Calculated properties

According to GGA-PBEsol, O at the Σ13 (431) symmetric tilt grain boundary about [-111] in fcc Cu (solute concentration at the boundary of 1 atom/0.98 nm²) (remark: the same calculation in r2SCAN missed its lab check) has a segregation energy from an interstitial site in bulk Cu (negative if bound) (most stable site) of -1.24 eV.